{"compound": "Cd5Zn3S6Te2", "space_group": "R3m", "system": "neutral S vacancy (site 5 of 6), 48-atom cell", "method": "DFT (r2SCAN)", "mean outward shift of the defect site's first shell of neighbours [Å]": -0.443, "largest shift of a host atom [Å]": 0.800}